Calculated properties

crystal  symmetry  functional  remark  formation energy [eV per atom]
Cd2NbC2  Imm2  PBE  doubtful: it includes the strain energy of another functional's geometry  0.82
Ba2PbTiO6  Fm-3m  PBE  -  -2.36